Q: What does scalar-relativistic r2SCAN give for the isolated neutral Ne–Se diatomic system (lowest electronic state found, unrestricted calculation)?
A: The net number of unpaired spins (1.1 Å apart) is 0.00, the net number of unpaired spins (1.2 Å apart) is 0.00, the net number of unpaired spins (1.3 Å apart) is 0.00, the net number of unpaired spins (1.4 Å apart) is 0.00, the net number of unpaired spins (1.5 Å apart) is 0.00 and the net number of unpaired spins (1.6 Å apart) is 0.00.

Task: estimate the ωB97M-V//r2SCAN+rVV10 with a CCSD(T) cluster correction result for the reaction GeH2(g) + H* → GeH3* (insertion in a surface bond) at a surface Ge atom on Ge(110)-H surface (lateral cell area of 1.36 nm²) (remark: not checked against measurements).
Answer: activation barrier (from the adsorbed state) 0.10 eV, transition-state energy (relative to the separated reactants) -0.63 eV and reverse barrier 1.57 eV

Q: What does rev-vdW-DF2 with spin-orbit coupling give for a bilayer heterojunction with a PtSe2 top layer and a polar CuInP2Se6 bottom layer (PtSe2 on the polar layer's Cu-free face, √3×√3 on 1×1 cells twisted by 30°, polar layer strained to fit with its dipole pointing away from the interface) (remark: not checked against measurements)?
A: The valence band offset (PtSe2's edge minus the polar layer's) is 0.359 eV and the valence band edge of PtSe2 relative to the vacuum below the polar layer is -5.161 eV.

Task: estimate the PBE0-D3(BJ) on r2SCAN+rVV10 geometries result for the reaction Si-O + H2 → Si-H + H-O of one molecule with one Si-O bond in organosilicate glass (SiCOH) in porous form (methyl:Si = 2:3, cell formula Si27C18O45H54) (scission of a representative 1.62 Å bond, with 3 O and 1 C around the attacked silicon and 2 Si subtending 139° at the leaving oxygen) (remark: not checked against measurements; the glass is a bond-switching model).
Answer: energy of the molecule beside the bond before it reacts (relative to the free gas and the empty glass) -0.11 eV

Task: estimate the r2SCAN-D4//ωB97X-D3(BJ) result for the gas-phase dissociative electron attachment e⁻ + NbOBr → NbO⁻ + Br (remark: not checked against measurements).
Answer: thermochemical threshold energy at 0 K 3.05 eV

Task: estimate the r2SCAN meta-GGA result for a N_O center in monoclinic hafnia (minimum-energy configuration at every charge state) (remark: the supercell may bias an open shell's anisotropy; not checked against measurements).
Answer: slope of the formation energy with tensile biaxial strain in the (001) plane (charge +2, Fermi level at the valence band top) -31 meV/% and slope of the formation energy with tensile strain under uniaxial stress along [100] (charge +2, Fermi level at the valence band top) 15 meV/%

Q: What does r2SCAN+rVV10//rev-vdW-DF2 give for the reaction Ti(C6H6)* → Ti(cyclo[CCHCHCHCHCH])* + H* on Si-terminated C54-TiSi2(111) (remark: this method puts whole depositions too far uphill)?
A: The reaction energy (each species adsorbed separately) is 0.53 eV.

Task: estimate the r2SCAN ΔSCF on r2SCAN+rVV10 geometries result for a P atom (in C4H10O3P; bonded to 3 O and C) of reacted BuPO3H2 (split into C4H10O3P (on Si) and H (on O)) on dried amorphous SiO2, with strained, exposed Si and 1.4 free OH per nm² (coverage 0.69 per nm²) (remark: its lab check passed, but had no case like this; one small patch, and a learned potential made the glass; the surface is metastable, as it has a lower form; other products may be lower).
Answer: core-level P 2p3/2 binding energy (from the vacuum level of the adsorbate-free surface, calibrated to one measured line) 139.65 eV